* MgO(100) slab, bare before O was replaced by 2 F at 5.7 per nm², recoil ejection of Mg from the surface, kick along the outward normal to Mg, 3 Mg-O and 2 Mg-F bonds to the surface, 2.27 Å below the highest atom, 1.41 nm² cell at 0 K, one trajectory at 13.92 eV recoil: r²SCAN molecular dynamics upward displacement of the Mg atom at 51.69 fs 3.55 Å, upward displacement of the Mg atom at 65.86 fs 4.07 Å, upward displacement of the Mg atom at 82.29 fs 4.58 Å, upward displacement of the Mg atom at 100 fs 5.08 Å, upward displacement of the Mg atom at 118 fs 5.56 Å